Calculated properties

| Compound | Case | Method | Remark | Spin-spin contribution to the zero-field splitting D [MHz] | Magnitude of the zero-field splitting parameter E (spin-spin contribution only) [MHz] |
|---|---|---|---|---|---|
| cubic GaP | nearest-neighbor Te(P)–v(Ga) pair, S = 3/2 center, net charge +1, symmetry ~C3v | r2SCAN on HSE06 geometries | such values missed their lab check; the ground state is unsure; not corrected for spin contamination | 384 | 0.00 |
| 4H-SiC | nearest-neighbor B(Si)–Mg(Si) pair, 4H polytype, q = +1, S = 1, Si(k)–Si(k) sites, near-C1 symmetry | PBEsol on HSE06 geometries | such values missed their lab check; not corrected for spin contamination; values under 150 MHz may be the supercell's | 1152 | 109 |